{"formula": "aqueous half-reaction [WO2F(OH)(H2O)2] + e⁻ ⇌ [WOF(OH)3]⁻ + H2O", "xc": "ωB97M-V/SMD//B3LYP-D4 with no outer waters and a literature proton hydration energy", "remark": "this method missed its lab check; the method's mean absolute error on like measurements is 0.49 V", "standard electrode potential vs SHE [V]": -0.42}